Compound & System & Functional & Remark & Result \\
\hline
Mo atom dissolved interstitially in amorphous MoN & relaxed from the largest voids, mean over sites & r2SCAN & this method missed its lab check; a learned potential made the glass; some hops don't start from their lowest state; single hops understate the barrier to diffusion & smallest single-jump activation barrier 1.18 eV; transition-state solution energy for the easiest hop, relative to bulk molybdenum 1.64 eV \\
La atom dissolved interstitially in amorphous WN & relaxed from the largest voids, mean over sites & PBEsol on r2SCAN geometries & the same calculation in r2SCAN missed its lab check; a learned potential made the glass; a lower path may be missing; other atoms move most in some hops; some hops end in hardly any well; single hops understate the barrier to diffusion & smallest single-jump activation barrier 2.94 eV; transition-state solution energy for the easiest hop, relative to bulk lanthanum 1.13 eV \\
an extra Ru atom in amorphous Ta40W35Si25 & relaxed from the largest voids, mean over sites & r2SCAN & this method missed its lab check; a learned potential made the glass; other atoms move most in some hops; the glass settled further at some sites; single hops understate the barrier to diffusion & smallest single-jump activation barrier 1.38 eV; transition-state solution energy for the easiest hop, relative to bulk ruthenium 1.31 eV \\
Ru atom dissolved interstitially in amorphous TaB$_{2}$ & relaxed from the largest voids, mean over sites & r2SCAN & this method missed its lab check; a learned potential made the glass; single hops understate the barrier to diffusion & smallest single-jump activation barrier 1.83 eV; transition-state solution energy for the easiest hop, relative to bulk ruthenium 2.09 eV \\
Au atom dissolved interstitially in amorphous W$_{2}$N & relaxed from the largest voids, mean over sites & PBEsol on r2SCAN geometries & the same calculation in r2SCAN missed its lab check; a learned potential made the glass; other atoms move most in some hops; the glass settled further at some sites; single hops understate the barrier to diffusion & smallest single-jump activation barrier 2.33 eV; transition-state solution energy for the easiest hop, relative to bulk gold 2.47 eV \\
W atom dissolved interstitially in amorphous Ni$_{50}$Ta$_{50}$ & relaxed from the largest voids, mean over sites & PBEsol on r2SCAN geometries & the same calculation in r2SCAN missed its lab check; a learned potential made the glass; single hops understate the barrier to diffusion & smallest single-jump activation barrier 1.45 eV \\
Nb atom dissolved interstitially in amorphous TaN & relaxed from the largest voids, mean over sites & RPBE on r2SCAN geometries & the same calculation in r2SCAN missed its lab check; a learned potential made the glass; other atoms move most in some hops; single hops understate the barrier to diffusion & smallest single-jump activation barrier 2.07 eV; transition-state solution energy for the easiest hop, relative to bulk niobium 2.49 eV \\
Ru atom dissolved interstitially in amorphous Ir$_{45}$Ta$_{55}$ & relaxed from the largest voids, mean over sites & RPBE on r2SCAN geometries & the same calculation in r2SCAN missed its lab check; a learned potential made the glass; single hops understate the barrier to diffusion & smallest single-jump activation barrier 1.38 eV \\
Ir atom dissolved interstitially in amorphous Ni$_{50}$Zr$_{50}$ & relaxed from the largest voids, mean over sites & r2SCAN & this method missed its lab check; a learned potential made the glass; single hops understate the barrier to diffusion & smallest single-jump activation barrier 0.93 eV \\
Y atom dissolved interstitially in amorphous Ru$_{50}$Ta$_{50}$ & relaxed from the largest voids, mean over sites & RPBE on r2SCAN geometries & the same calculation in r2SCAN missed its lab check; a learned potential made the glass; single hops understate the barrier to diffusion & smallest single-jump activation barrier 1.82 eV \\
an extra Ge atom in amorphous Ru50Ta50 & relaxed from the largest voids, mean over sites & PBEsol on r2SCAN geometries & the same calculation in r2SCAN missed its lab check; a learned potential made the glass; single hops understate the barrier to diffusion & smallest single-jump activation barrier 1.30 eV \\
Li atom dissolved interstitially in amorphous TiN & relaxed from the largest voids, mean over sites & PBEsol on r2SCAN geometries & the same calculation in r2SCAN missed its lab check; a learned potential made the glass; other atoms move most in some hops; the glass settled further at some sites; some hops end in hardly any well; single hops understate the barrier to diffusion & smallest single-jump activation barrier 1.06 eV; transition-state solution energy for the easiest hop, relative to bulk lithium 0.37 eV \\
Ta atom dissolved interstitially in amorphous Ta$_{50}$Si$_{20}$N$_{30}$ & relaxed from the largest voids, mean over sites & PBEsol on r2SCAN geometries & the same calculation in r2SCAN missed its lab check; a learned potential made the glass; other atoms move most in some hops; some hops don't start from their lowest state; single hops understate the barrier to diffusion & smallest single-jump activation barrier 1.88 eV; transition-state solution energy for the easiest hop, relative to bulk tantalum 1.79 eV \\
Cu atom dissolved interstitially in amorphous Ti$_{42}$C$_{17}$N$_{41}$ & relaxed from the largest voids, mean over sites & RPBE on r2SCAN geometries & the same calculation in r2SCAN missed its lab check; a learned potential made the glass; single hops understate the barrier to diffusion & smallest single-jump activation barrier 0.76 eV; transition-state solution energy for the easiest hop, relative to bulk copper 1.58 eV \\
an extra Mo atom in amorphous Ni55W45 & relaxed from the largest voids, mean over sites & PBEsol on r2SCAN geometries & the same calculation in r2SCAN missed its lab check; a learned potential made the glass; other atoms move most in some hops; single hops understate the barrier to diffusion & smallest single-jump activation barrier 2.24 eV \\
an extra Ti atom in amorphous Ta4N5 & relaxed from the largest voids, mean over sites & RPBE on r2SCAN geometries & the same calculation in r2SCAN missed its lab check; a learned potential made the glass; some hops end in hardly any well; single hops understate the barrier to diffusion & smallest single-jump activation barrier 1.51 eV; transition-state solution energy for the easiest hop, relative to bulk titanium 0.15 eV \\
Nb atom dissolved interstitially in amorphous W$_{2}$N & relaxed from the largest voids, mean over sites & r2SCAN & this method missed its lab check; a learned potential made the glass; other atoms move most in some hops; the glass settled further at some sites; single hops understate the barrier to diffusion & smallest single-jump activation barrier 1.58 eV; transition-state solution energy for the easiest hop, relative to bulk niobium 0.99 eV \\
Mo atom dissolved interstitially in amorphous Ni$_{50}$Zr$_{50}$ & relaxed from the largest voids, mean over sites & r2SCAN & this method missed its lab check; a learned potential made the glass; single hops understate the barrier to diffusion & smallest single-jump activation barrier 0.93 eV \\
Mo atom dissolved interstitially in amorphous Ti$_{42}$Si$_{8}$N$_{50}$ & relaxed from the largest voids, mean over sites & RPBE on r2SCAN geometries & the same calculation in r2SCAN missed its lab check; a learned potential made the glass; other atoms move most in some hops; single hops understate the barrier to diffusion & smallest single-jump activation barrier 1.40 eV; transition-state solution energy for the easiest hop, relative to bulk molybdenum 2.34 eV \\
Mg atom dissolved interstitially in amorphous Ti$_{42}$Si$_{8}$N$_{50}$ & relaxed from the largest voids, mean over sites & r2SCAN & this method missed its lab check; a learned potential made the glass; single hops understate the barrier to diffusion & smallest single-jump activation barrier 1.49 eV; transition-state solution energy for the easiest hop, relative to bulk magnesium 0.94 eV \\
Ir atom dissolved interstitially in amorphous Ta$_{39}$Al$_{14}$N$_{47}$ & relaxed from the largest voids, mean over sites & PBEsol on r2SCAN geometries & the same calculation in r2SCAN missed its lab check; a learned potential made the glass; the glass settled further at some sites; single hops understate the barrier to diffusion & smallest single-jump activation barrier 1.54 eV; transition-state solution energy for the easiest hop, relative to bulk iridium 2.18 eV \\
an extra P atom in amorphous Ta36Si14N50 & relaxed from the largest voids, mean over sites & r2SCAN & this method missed its lab check; a learned potential made the glass; the glass settled further at some sites; single hops understate the barrier to diffusion & smallest single-jump activation barrier 1.23 eV; transition-state solution energy for the easiest hop, relative to bulk phosphorus 1.62 eV \\
Cu atom dissolved interstitially in amorphous Cu$_{50}$Zr$_{50}$ & relaxed from the largest voids, mean over sites & PBEsol on r2SCAN geometries & the same calculation in r2SCAN missed its lab check; a learned potential made the glass; other atoms move most in some hops; single hops understate the barrier to diffusion & smallest single-jump activation barrier 0.73 eV \\
Rh atom dissolved interstitially in amorphous Cu$_{50}$Ta$_{50}$ & relaxed from the largest voids, mean over sites & RPBE on r2SCAN geometries & the same calculation in r2SCAN missed its lab check; a learned potential made the glass; single hops understate the barrier to diffusion & smallest single-jump activation barrier 1.05 eV \\
K atom dissolved interstitially in amorphous Ta$_{2}$N & relaxed from the largest voids, mean over sites & r2SCAN & this method missed its lab check; a learned potential made the glass; single hops understate the barrier to diffusion & smallest single-jump activation barrier 2.84 eV; transition-state solution energy for the easiest hop, relative to bulk potassium 6.12 eV \\
an extra Pd atom in amorphous WN & relaxed from the largest voids, mean over sites & PBEsol on r2SCAN geometries & the same calculation in r2SCAN missed its lab check; a learned potential made the glass; the glass settled further at some sites; other atoms move most in some hops; single hops understate the barrier to diffusion & smallest single-jump activation barrier 1.48 eV; transition-state solution energy for the easiest hop, relative to bulk palladium 2.02 eV \\
Au atom dissolved interstitially in amorphous Ti$_{42}$Si$_{8}$N$_{50}$ & relaxed from the largest voids, mean over sites & r2SCAN & this method missed its lab check; a learned potential made the glass; the glass settled further at some sites; single hops understate the barrier to diffusion & smallest single-jump activation barrier 2.07 eV; transition-state solution energy for the easiest hop, relative to bulk gold 2.55 eV \\
Al atom dissolved interstitially in amorphous Ni$_{50}$Zr$_{50}$ & relaxed from the largest voids, mean over sites & r2SCAN & this method missed its lab check; a learned potential made the glass; single hops understate the barrier to diffusion & smallest single-jump activation barrier 1.02 eV \\
an extra Pt atom in amorphous Ta36Si14N50 & relaxed from the largest voids, mean over sites & r2SCAN & this method missed its lab check; a learned potential made the glass; the glass settled further at some sites; single hops understate the barrier to diffusion & smallest single-jump activation barrier 1.25 eV; transition-state solution energy for the easiest hop, relative to bulk platinum 1.45 eV \\
Mg atom dissolved interstitially in amorphous W$_{2}$N & relaxed from the largest voids, mean over sites & PBEsol on r2SCAN geometries & the same calculation in r2SCAN missed its lab check; a learned potential made the glass; the glass settled further at some sites; single hops understate the barrier to diffusion & smallest single-jump activation barrier 1.86 eV; transition-state solution energy for the easiest hop, relative to bulk magnesium 1.55 eV \\
an extra W atom in amorphous Ta2N & relaxed from the largest voids, mean over sites & PBEsol on r2SCAN geometries & the same calculation in r2SCAN missed its lab check; a learned potential made the glass; the glass settled further at some sites; a lower path may be missing; single hops understate the barrier to diffusion & smallest single-jump activation barrier 2.10 eV; transition-state solution energy for the easiest hop, relative to bulk tungsten 2.44 eV \\
Au atom dissolved interstitially in amorphous TaC & relaxed from the largest voids, mean over sites & r2SCAN & this method missed its lab check; a learned potential made the glass; the glass settled further at some sites; single hops understate the barrier to diffusion & smallest single-jump activation barrier 1.48 eV; transition-state solution energy for the easiest hop, relative to bulk gold 2.18 eV \\